Calculated properties

## supported Mo_6 cluster on bare β-phase Si3N4(0001), most stable three-dimensional or standing geometry
r²SCAN+rVV10 results
remark: an atom lies within the surface; the program warned about an electronic state; the surface is metastable, as it has a lower form
minimum intra-cluster Mo-Mo bond length: 2.16 Å
d_min to surface N: 2.03 Å
Σq_Bader over the cluster atoms: 3.73 e
total Hirshfeld spin moment of the cluster: 2.1 μB
E_adh (vs. isolated cluster at its as-adsorbed geometry, positive if bound): 18.33 eV

## Mo_4 cluster on the clean α-Al2O3(0001) surface, lowest-energy 2D structure, lying flat
r²SCAN+rVV10 results
remark: the flat form isn't level
minimum intra-cluster Mo-Mo bond length: 2.17 Å
d_min to surface O: 2.11 Å
Σq_Bader over the cluster atoms: 0.25 e
total Hirshfeld spin moment of the cluster: 1.8 μB
E_adh (vs. isolated cluster at its as-adsorbed geometry, positive if bound): 5.94 eV

## Mo_2 adsorbed on the (2×1) O/W(110) surface with 0.50 ML O in triply coordinated sites, lowest-energy isomer located, incl. any surface reaction
r²SCAN+rVV10 results
remark: it reacts with the surface, and a lower structure may well be missing
minimum intra-cluster Mo-Mo bond length: 2.66 Å
d_min to surface O: 1.90 Å
Σq_Bader over the cluster atoms: 1.69 e
total Hirshfeld spin moment of the cluster: 0.0 μB
E_adh (vs. isolated cluster at its as-adsorbed geometry, positive if bound): 7.90 eV

## a 4-atom Mo cluster on Ru(0001), lowest heaped or upright form
r²SCAN+rVV10 results
minimum intra-cluster Mo-Mo bond length: 2.38 Å
d_min to surface Ru: 2.45 Å
Σq_Bader over the cluster atoms: 1.32 e
total Hirshfeld spin moment of the cluster: 0.0 μB
E_adh (vs. isolated cluster at its as-adsorbed geometry, positive if bound): 13.52 eV